crystal  case  method  highest occupied Kohn-Sham eigenvalue of the slab, measured from the vacuum level [eV]  slab CBM position on the absolute (vacuum) energy scale [eV]
bare Ge(100) in the p(2×2) buckled-dimer reconstruction  slab cell with a surface area of 1.28 nm²  r2SCAN+rVV10  -5.00  -4.58